First-principles data

With r²SCAN, we obtain for Ba6RhS [R-3] a resistivity times mean free path along worst axis of 81.9 ×10⁻¹⁶ Ω m² and a spin polarisation of current of -28 %.
Calculations on TaMoPt6 [Pmm2] with r²SCAN yield a resistivity times mean free path along worst axis of 54.2 ×10⁻¹⁶ Ω m².
Calculations on NiPd4In5 [P4/mmm] with r²SCAN yield a resistivity times mean free path along worst axis of 11.0 ×10⁻¹⁶ Ω m².
Calculations on CuHfZrS4 [Imma] with r²SCAN yield a resistivity times mean free path along worst axis of 23.3 ×10⁻¹⁶ Ω m².
With r²SCAN, we obtain for Mo2CoIr5 [Amm2] a resistivity times mean free path along worst axis of 20.0 ×10⁻¹⁶ Ω m².
Calculations on Zr3SnN [Cmcm] with r²SCAN yield a resistivity times mean free path along worst axis of 42.5 ×10⁻¹⁶ Ω m².
With r²SCAN+rVV10, we obtain for Y2AgSe [R-3m] a resistivity times mean free path along worst axis of 24.7 ×10⁻¹⁶ Ω m².
With r²SCAN, we obtain for MoPtSi [Pnma] a resistivity times mean free path along worst axis of 29.4 ×10⁻¹⁶ Ω m².
Calculations on MnCo3B4 [Pm] with r²SCAN yield a resistivity times mean free path along worst axis of 23.3 ×10⁻¹⁶ Ω m² and a spin polarisation of current of -43 %.
Calculations on CaLaY [P4/nmm] with r²SCAN yield a resistivity times mean free path along worst axis of 47.3 ×10⁻¹⁶ Ω m².
Calculations on Mg2IrIn [P63/mmc] with r²SCAN yield a resistivity times mean free path along worst axis of 13.9 ×10⁻¹⁶ Ω m².
Calculations on Ca3LaAl8 [P3m1] with r²SCAN yield a resistivity times mean free path along worst axis of 18.5 ×10⁻¹⁶ Ω m².
Calculations on LaYCuAg [P4mm] with r²SCAN yield a resistivity times mean free path along worst axis of 18.2 ×10⁻¹⁶ Ω m².
Calculations on BaYTe2 [R-3m] with r²SCAN+rVV10 yield a resistivity times mean free path along worst axis of 26.2 ×10⁻¹⁶ Ω m².
With r²SCAN, we obtain for W2FePt [I4/mmm] a resistivity times mean free path along worst axis of 22.5 ×10⁻¹⁶ Ω m².
With r²SCAN, we obtain for MnFe6Co5 [Cmmm] a resistivity times mean free path along worst axis of 13.6 ×10⁻¹⁶ Ω m² and a spin polarisation of current of 80 %.